Computed values

Q: What does r2SCAN give for hexagonal CoPd (P-6m2) (-0.75% uniaxial strain along [0001])?
A: The volume per atom is 13.1 A^3/atom.